Simulation summary

Crystal & Space group & Theory & Result \\
\hline
K2TlAgBr4 & Cmcm & r2SCAN+rVV10 & average net Bader charge per K atom 0.83 e; average net Bader charge per Tl atom 0.72 e; average net Bader charge per Ag atom 0.43 e; average net Bader charge per Br atom -0.70 e \\
CuRhSe2 & R-3m & r2SCAN meta-GGA & average net Bader charge per Cu atom 0.33 e; average net Bader charge per Rh atom 0.38 e; average net Bader charge per Se atom -0.35 e \\